Computed values

Within r2SCAN+rVV10, AlCl3 on low-cristobalite SiO2(101) with OSiMe3 and OH densities of 2.4 and 2.4 per nm², respectively (coverage 0.61 per nm², intact) (remark: not checked against measurements; distant slab atoms move, so it may depend on the cell's size; one of several forms of this termination; counts from the monomer, though the vapour can be largely dimers) is found to have a ΔE_ads (negative means binding) of -1.59 eV.